First-principles data

With r²SCAN, we obtain for C on Ge's site next to a vacancy of Ge in diamond-cubic Ge [Fd-3m] (at the measured lattice, charge -3, C3v symmetry) an average C–Ge bond length (3 bonds of the defect C, 64-site supercell, single k-point) of 1.993 Å and a total magnetic moment (spin contribution) of 1 μB.